{"compound": "Be₂PN₃", "space_group": "#36", "method": "HSE06, on the structure from r²SCAN, of the electrons alone, at long wavelengths", "HSE06 refractive index": 2.072, "optical birefringence from the HSE06 hybrid functional": 0.048}